Computed values

Crystal & Symmetry & Functional & Result \\
\hline
Bi2Sn3P6 & R3m & DFT (r2SCAN) & density ρ 6.405 g/cm3; average nearest-neighbor distance ⟨d$_{NN}$⟩ 2.685 angstrom; a-axis length 3.963 angstrom; unit cell dimension c 54.90 angstrom; mean distance between the P site and its first-shell neighbors 2.738 angstrom \\
C$_4$Hf$_2$SnTi & P3m1, #156 & DFT (r2SCAN) & density ρ 7.840 g/cm3; average nearest-neighbor distance ⟨d$_{NN}$⟩ 2.107 angstrom; a-axis length 3.576 angstrom; unit cell dimension c 10.93 angstrom; mean bond length between the Sn site and its 4 nearest neighbours 2.210 angstrom \\
Hf$_3$NbSi$_4$TaTi & Pm, #6 & DFT (r2SCAN) & density ρ 9.647 g/cm3; average nearest-neighbor distance ⟨d$_{NN}$⟩ 2.556 angstrom; a-axis length 6.773 angstrom; b 3.633 angstrom; unit cell dimension c 6.783 angstrom; lattice angle β of the conventional cell 90.36 ° \\
CuMgSc & I4mm, #107 & DFT (r2SCAN) & density ρ 3.925 g/cm3; average nearest-neighbor distance ⟨d$_{NN}$⟩ 2.745 angstrom; a-axis length 3.168 angstrom; unit cell dimension c 11.20 angstrom; mean bond length between the Cu site and its 8 nearest neighbours 2.745 angstrom \\